Calculated properties

compound  symmetry  functional  result
La<sub>2</sub>MgGeN  P4/mmm  DFT-r2SCAN  ΔE<sub>f</sub> -0.94 eV atom⁻¹
Na<sub>2</sub>Sb<sub>5</sub>O<sub>3</sub>(SCN)<sub>2</sub>F<sub>9</sub>  P-1  r²SCAN+rVV10 shifted to the HSE06 gap  static refractive index n(0) 1.93; clamped-ion dielectric permittivity ε(∞) 3.72; refractive index at a wavelength of 589 nm 2.00; zero-frequency electronic birefringence Δn(0) 0.231; Δn at 589 nm 0.264; Abbe number 19
CsCl-type MgAu  -  DFT-r2SCAN  stiffness coefficient c<sub>11</sub> 112 GPa; stiffness coefficient c<sub>12</sub> 82.6 GPa; stiffness coefficient c<sub>44</sub> 56.6 GPa
Y6Sb2Te3Se  C2/m  r²SCAN+rVV10  ε<sub>2</sub>^inter(0.5 eV) 54; ε<sub>2</sub>^inter(0.75 eV) 20; ε<sub>2</sub>^inter(1 eV) 13; ε<sub>2</sub>^inter(1.25 eV) 6.2; ε<sub>2</sub>^inter(1.5 eV) 4.1; ε<sub>2</sub>^inter(2 eV) 4.3
Ti<sub>2</sub>Cu<sub>2</sub>GeSiAs<sub>2</sub>  P-4m2  DFT-r2SCAN  ε<sub>2</sub>^inter(0.5 eV) 39; ε<sub>2</sub>^inter(0.75 eV) 32; ε<sub>2</sub>^inter(1 eV) 28; ε<sub>2</sub>^inter(1.25 eV) 29; ε<sub>2</sub>^inter(1.5 eV) 28; ε<sub>2</sub>^inter(2 eV) 19
TaFeSi  Cmcm  DFT-r2SCAN  worst-axis resistivity scaling figure of merit ρ<sub>0</sub> × λ 24.1 ×10⁻¹⁶ Ω m²
Y<sub>2</sub>CuAu<sub>3</sub>Al<sub>4</sub>  P-4m2  DFT-r2SCAN  mean net atomic charge of Y from Bader analysis 1.76 e; mean net atomic charge of Cu from Bader analysis -1.05 e; mean net atomic charge of Au from Bader analysis -2.95 e; mean net atomic charge of Al from Bader analysis 1.59 e
Cs<sub>2</sub>KMoBr<sub>6</sub>  Fm-3m  r²SCAN+U+rVV10  highest Br NQR frequency 81.7 MHz
Ba2Pd3AgIn4  P-4m2  DFT-r2SCAN  d<sub>NN</sub>(Pd–In) 2.71 Å; d<sub>NN</sub>(Ag–In) 2.77 Å; d<sub>NN</sub>(Ba–Pd) 3.53 Å
Y<sub>6</sub>SiS<sub>4</sub>  Cmcm  DFT-r2SCAN  4d orbital population per Y atom (occupied states) 2.1; 3p orbital population per Si atom (occupied states) 3.2; centre of gravity of the occupied Si 3p states with respect to the Fermi energy -2.23 eV; 3p orbital population per S atom (occupied states) 4.6; centre of gravity of the occupied S 3p states with respect to the Fermi energy -5.34 eV
AgSn<sub>2</sub>GeSe<sub>4</sub>  P2/m  DFT-r2SCAN  Re ε<sub>r</sub> at 633 nm wavelength 8.3; dielectric loss factor ε″ at 633 nm wavelength 27
Ba<sub>3</sub>Ga<sub>2</sub>N<sub>4</sub>  C2/c  DFT-r2SCAN  2p orbital population per N atom (occupied states) 4.5; normalized first moment of the occupied N 2p projected density of states about the VBM -1.56 eV
W<sub>3</sub>O<sub>8</sub>  P2/c  r²SCAN+U  electron DOS mass m<sub>de</sub> 11 m_e; effective density of states in the conduction band at 300 K 9.3e+20 per cm³; energy of the next same-spin conduction band above the lowest conduction band 0.00 eV; valence-band hole effective mass 4.3 m_e; effective hole mass for density of states calculations 5.5 m_e; N<sub>V</sub> (300 K) 3.3e+20 per cm³
Ta<sub>6</sub>MnAl<sub>6</sub>  R-3m  DFT-r2SCAN  density of states at the Fermi level with spin-orbit coupling 0.37 per eV per atom; spin-orbit-corrected cohesive energy E<sub>coh</sub> 5.71 eV atom⁻¹
Rb<sub>2</sub>AuHCl<sub>6</sub>  I4/mmm  DFT-HSE06  calculated energy band gap 2.62 eV
NbFe<sub>4</sub>Pt  F-43m  DFT-r2SCAN  bare plasma frequency ω<sub>pl</sub> 2.88 eV; square root of the mean-square Fermi velocity 3.78 ×10⁵ m/s; ρ<sub>0λ</sub> product 24.0 ×10⁻¹⁶ Ω m²; current spin polarisation P 46 %